Computed values

At the r2SCAN level, Ba3CaSi2O8 (P-3m1) shows a modulus of rigidity of 52 GPa and a tensile modulus of 132 GPa.
According to r2SCAN, Y8MnFe4Sc2GaO24 (P21/c, no. 14) (remark: not an altermagnet) has a current spin polarization P (maximized over direction) of 0.00 %, a maximum altermagnetic spin splitting of 0.00 eV and an average altermagnetic spin splitting of 0.000 eV.
At the PBEsol+DMFT at 600 K level, SrRu3O9 (P-3m1) (double counting: following, bands: pbesol, kelvin: 600) shows a spectral weight on magnetic ions normalised to the total at the poorer edge of the DMFT energy gap, assigned 0 if there is no gap or a broad band sets it of 0.00 %.
According to r2SCAN+rVV10, the (201) Bi2Mg10Te7 surface (C2, no. 5) has a surface energy per unit area of 0.52 J/m2.
According to derived from G0W0@HSE06, Rb3SeS2 (P321, no. 150) has a G₀W₀ quasiparticle gap opening relative to HSE06 of 1.58 eV.
At the r2SCAN+rVV10 level, the (103) surface of Ba2TeF2 (I4/mmm) shows a surface energy per unit area of 0.53 J/m2.
According to r2SCAN+rVV10, the (21-31) NaRu(OH)6 surface (R-3, no. 148) (remark: perhaps lowered by a distortion) has a surface energy per unit area of 0.57 J/m2.
According to r2SCAN, Ti2GeO2 (Pnma) has a calculated band gap of 0.00 eV.